Calculated properties

| compound | symmetry | functional | result |
|---|---|---|---|
| Mn2Au2O5 | C2 | r2SCAN+U | maximum local magnetic moment 2.79 Bohr magnetons; saturation magnetic polarisation J_s 0.00 T; energy of the lowest non-ferromagnetic order relative to the ferromagnetic state -3 meV per magnetic atom |
| NiTeO4 | Pnc2 | PBE0 | maximum local magnetic moment 1.72 Bohr magnetons; saturation magnetic polarisation J_s 0.00 T; energy of the lowest non-ferromagnetic order relative to the ferromagnetic state -10 meV per magnetic atom |
| Th4Mn2Ni8Be3Si3As4N4 | I4/mmm | DFT-r2SCAN | maximum local magnetic moment 3.81 Bohr magnetons; saturation magnetic polarisation J_s 0.00 T; absolute value of the spin polarization at E_F 0.00 %; energy of the lowest non-ferromagnetic order relative to the ferromagnetic state -514 meV per magnetic atom |
| SrLaCrRuO6 | P21 | DFT-r2SCAN | maximum local magnetic moment 2.23 Bohr magnetons; saturation magnetic polarisation J_s 0.00 T; energy of the lowest non-ferromagnetic order relative to the ferromagnetic state -94 meV per magnetic atom |